Simulation summary

CaF2-type NiSi2 | LAK | average DOS within approximately ±0.4 eV of the Fermi level: 0.258 states/eV per atom
orthorhombic NbC [No. 71] | PBEsol | average DOS within approximately ±0.4 eV of the Fermi level: 0.358 states/eV per atom | isotropically averaged Drude plasma energy: 7.566 eV | bulk resistivity × MFP, directional mean: 7.115 10⁻¹⁶ Ω m²
rhombohedral SnZnPd4Li2 [No. 166], In atom occupying a Zn lattice site (In_{Zn}), 1-in-4 replacement | PBEsol | average DOS within approximately ±0.4 eV of the Fermi level: 0.383 states/eV per atom
CdI2-type PtSe2, neutral Pt-site vacancy (V_{Pt}), biaxial ε∥ = -1.5% on (0001), 27 atoms/cell | LDA | average DOS within approximately ±0.4 eV of the Fermi level: 0.376 states/eV per atom
cubic Ag2La [No. 227] | vdW-DF-C09 | average DOS within approximately ±0.4 eV of the Fermi level: 0.992 states/eV per atom
WMoC [Pnc2], F substituting for C (next to 4 Mo and 2 W), 25% F | revPBE | average DOS within approximately ±0.4 eV of the Fermi level: 0.631 states/eV per atom
cubic SnAgLi2 [No. 225], neutral Li antisite on the Sn site (Li_{Sn}), 32-atom simulation cell | r2SCAN | average DOS within approximately ±0.4 eV of the Fermi level: 0.309 states/eV per atom
trigonal GaIn2Te3 [No. 164] | r2SCAN | average DOS within approximately ±0.4 eV of the Fermi level: 0.389 states/eV per atom
trigonal WNbS3Se [No. 156], Cr atom occupying a Nb lattice site (Cr_{Nb}), 1-in-4 replacement | PBE+D3(BJ) | average DOS within approximately ±0.4 eV of the Fermi level: 0.297 states/eV per atom | DOS spin polarization near EF: -27.92 % | total spin magnetic moment of the cell: 2.128 μ_B | largest on-site spin moment: 1.319 μ_B
WMo2ReSe8 [Pmm2] | r2SCAN+rVV10 | average DOS within approximately ±0.4 eV of the Fermi level: 0.216 states/eV per atom
trigonal ordered W0.5Mo0.5N [No. 156], neutral N-site vacancy (V_{N}) (next to 1 Mo and 3 W), 36-atom simulation cell | LDA | average DOS within approximately ±0.4 eV of the Fermi level: 0.651 states/eV per atom
trigonal ZrN [No. 164] | LDA | average DOS within approximately ±0.4 eV of the Fermi level: 0.360 states/eV per atom
trigonal WNbSe3Te [No. 156], Sb atom occupying a Se lattice site (Sb_{Se}) (site 3 of 3), 1-in-12 replacement | PBE+D3(BJ) (remark: doubtful: the average over energy may be far from the value at the Fermi level itself, and can even change the other way) | average DOS within approximately ±0.4 eV of the Fermi level: 0.582 states/eV per atom
β-AlCo | PW91 (remark: doubtful) | average DOS within approximately ±0.4 eV of the Fermi level: 0.454 states/eV per atom
Nb4RuAlC2 [P-3m1] | rSCAN | average DOS within approximately ±0.4 eV of the Fermi level: 0.475 states/eV per atom
hexagonal MoN [No. 194], vanadium atom occupying a Mo lattice site (site 2 of 2), 1-in-16 replacement | WC | average DOS within approximately ±0.4 eV of the Fermi level: 0.419 states/eV per atom
Y2Al5In [I4/mmm] | r2SCAN | average DOS within approximately ±0.4 eV of the Fermi level: 0.309 states/eV per atom | modulus of rigidity (Hill average): 66.24 GPa | modulus of elasticity (Hill average): 154.6 GPa | alloy formation enthalpy from the Pm-3m parent compounds YAl3 and YIn3: 30.97 meV atom⁻¹ | Hill-averaged Poisson ratio: 0.167 | longitudinal sound velocity vl (polycrystalline): 6.114 km/s
Al2GeI2, As atom occupying a Ge lattice site (As_{Ge}) in a sheet, 1-in-7 replacement | LDA | average DOS within approximately ±0.4 eV of the Fermi level: 0.225 states/eV per atom
MnPtSb [P42/mmc], Cu substituting for Mn, 25% Cu | LDA | average DOS within approximately ±0.4 eV of the Fermi level: 0.528 states/eV per atom | DOS spin polarization near EF: -19.05 % | total spin magnetic moment of the cell: 13.14 μ_B | largest on-site spin moment: 3.891 μ_B
Ta12SnGeSi2 [Fm-3] | LAK | average DOS within approximately ±0.4 eV of the Fermi level: 0.835 states/eV per atom
A15 Mo3Al [Pm-3n] | PBE | average DOS within approximately ±0.4 eV of the Fermi level: 0.455 states/eV per atom
famatinite (Cu3SbS4), Pd atom occupying a Cu lattice site (Pd_{Cu}) (site 1 of 2), 1-in-12 replacement | r2SCAN | average DOS within approximately ±0.4 eV of the Fermi level: 0.329 states/eV per atom
trigonal Nb3Ta2Ti3C4 [No. 156] | LDA+SOC (remark: doubtful: the average over energy may be far from the value at the Fermi level itself, and can even change the other way) | average DOS within approximately ±0.4 eV of the Fermi level: 0.711 states/eV per atom
monoclinic ordered Ta0.5Nb0.5Al3 [No. 12], In atom occupying an Al lattice site (In_{Al}) (next to 8 Al, 2 Nb and 2 Ta), 1-in-36 replacement | PBEsol | average DOS within approximately ±0.4 eV of the Fermi level: 0.176 states/eV per atom
orthorhombic WTaGeSi3 [No. 38] | PBEsol | average DOS within approximately ±0.4 eV of the Fermi level: 0.265 states/eV per atom
tetragonal ReMo3 [No. 123] | WC | average DOS within approximately ±0.4 eV of the Fermi level: 0.827 states/eV per atom
Ta3Fe [Fm-3m] | PBEsol | average DOS within approximately ±0.4 eV of the Fermi level: 0.796 states/eV per atom
trigonal SbNbS4 [No. 156], Ti atom occupying a Nb lattice site (Ti_{Nb}), 1-in-4 replacement | PBE+D3(BJ) | average DOS within approximately ±0.4 eV of the Fermi level: 0.535 states/eV per atom
WC-type WN, Sb atom occupying a W lattice site (Sb_{W}), 5.56% Sb doping | optB88-vdW | average DOS within approximately ±0.4 eV of the Fermi level: 0.423 states/eV per atom
Ta2NbSi6 [C222] | PBE | average DOS within approximately ±0.4 eV of the Fermi level: 0.314 states/eV per atom
hexagonal NbPBr [No. 187], ε_biaxial = -0.75%, strain plane (0001) | PBE+D3(BJ) | average DOS within approximately ±0.4 eV of the Fermi level: 0.557 states/eV per atom
monoclinic Ti3TaGe2Si6 [No. 5] | PBE | average DOS within approximately ±0.4 eV of the Fermi level: 0.298 states/eV per atom | alloy formation enthalpy from the C2 parent compounds Ti2GeSi3 and Ta2GeSi3: -14.60 meV atom⁻¹